crystal	space group	system	method	remark	unstable SFE with out-of-plane relaxation only [mJ/m²]
CoSn	P6/mmm	slip on (11-20) with slip vector [0001], interplanar spacing 1.31 Å at the slip plane	LDA on r2SCAN geometries	not checked against measurements	2443